Calculated properties

r²SCAN predicts that orthorhombic Au2PdLa (Cmcm) has a real part of the dielectric constant at a wavelength of 633 nm of 0.89 and an ε2 at 633 nm of 16.